Calculated properties

PBEsol+D3(BJ) gives PbMg2 in P-3m1, #164 a calculated band gap of 0.00 eV.

TPSS predicts that Ba3AsBi in P63/mmc, #194 has a calculated band gap of 0.00 eV.